Calculated properties

When a neutral Ag vacancy in ScAgTe2 in P-421m (32-atom cell, from the pure elements) is calculated with PBEsol, the defect formation energy is 0.63 eV.

When a neutral S vacancy (V<sub>S</sub>) in monoclinic ordered In<sub>0.75</sub>Ga<sub>0.25</sub>Te<sub>0.75</sub>S<sub>0.25</sub> in Cm, monoclinic (32-atom cell, chemical potentials of the pure elements) is calculated with r2SCAN, the defect formation energy is 2.22 eV.

When a neutral interstitial O atom (O<sub>i</sub>) in hexagonal Pd<sub>6</sub>Cu<sub>2</sub>Ge in P-62m, hexagonal (27-atom cell, chemical potentials of the pure elements) is calculated with r2SCAN, the defect formation energy is 0.05 eV.

We ran HSE06 on a neutral Ge vacancy (V<sub>Ge</sub>) in monoclinic Ag<sub>2</sub>In<sub>2</sub>GeSe<sub>6</sub> in Cc, monoclinic (44-atom cell, chemical potentials of the pure elements) (remark: doubtful: it includes the strain energy of another functional's geometry) and found that its defect formation energy is 2.66 eV.

We ran MACE-MPA-0 (machine-learned potential) on a neutral P-on-Al antisite defect (P<sub>Al</sub>) (site 1 of 2) in rhombohedral InAl<sub>2</sub>BP<sub>4</sub> in R3m, rhombohedral (32-atom cell, chemical potentials of the pure elements) and found that its defect formation energy is 2.27 eV.

When a neutral Sb interstitial (Sb<sub>i</sub>) in trigonal Bi<sub>2</sub>InSb<sub>3</sub>Te<sub>9</sub> in P3m1, trigonal (45-atom cell, chemical potentials of the pure elements) is calculated with vdW-DF3-opt1 (remark: doubtful: it includes the strain energy of another functional's geometry), the defect formation energy is 0.97 eV.

We ran MACE-MPA-0 (machine-learned potential) on a neutral Ta vacancy (V<sub>Ta</sub>) (site 1 of 2) in trigonal NaBa<sub>2</sub>Ta<sub>3</sub>O<sub>9</sub> in P-3m1, trigonal (30-atom cell, chemical potentials of the pure elements) and found that its defect formation energy is 3.54 eV.

When a neutral interstitial Li atom (Li<sub>i</sub>) in triclinic As<sub>2</sub>SSe<sub>2</sub> in P-1, triclinic (50-atom cell, chemical potentials of the pure elements) is calculated with r2SCAN+D3(BJ) (remark: doubtful: it includes the strain energy of another functional's geometry), the defect formation energy is -1.39 eV.